Computed values

two-atom system of uncharged O and Si in free space, lowest electronic state found, classical scattering, repulsive part of the potential, vs. center-of-mass energy by scalar-relativistic MP2 (remark: not checked against measurements) => σMT(E = 100 eV) 2.02 Å², σMT(E = 300 eV) 1.06 Å², σMT(E = 1000 eV) 0.442 Å², σMT(E = 3000 eV) 0.174 Å²
two-atom system of uncharged Se and Nb in free space, lowest electronic state found, classical scattering, repulsive part of the potential, vs. center-of-mass energy by scalar-relativistic MP2 (remark: not checked against measurements; less sure, as one determinant describes the pair poorly) => σMT(E = 100 eV) 4.60 Å², σMT(E = 300 eV) 2.86 Å², σMT(E = 1000 eV) 1.51 Å², σMT(E = 3000 eV) 0.810 Å²